Simulation summary

1. single Mo adatom on the W(110) surface whose outermost layer is one-quarter Pd: r²SCAN+rVV10 (remark: the added element's arrangement is assumed) nearest-neighbor W distance at the lowest-energy site 2.40 Å, vertical adatom height in the most favourable adsorption site, referenced to the clean surface's outermost atom 1.74 Å, Bader charge in the ground-state adsorption site 0.01 e, magnitude of the adatom's Hirshfeld magnetic moment (spin only) at the lowest-energy site 0.00 μ_B